Computed values

1. Cu3MgO4 in Pmm2: r2SCAN+U computed minimum vertical gap between the valence and conduction bands 1.07 eV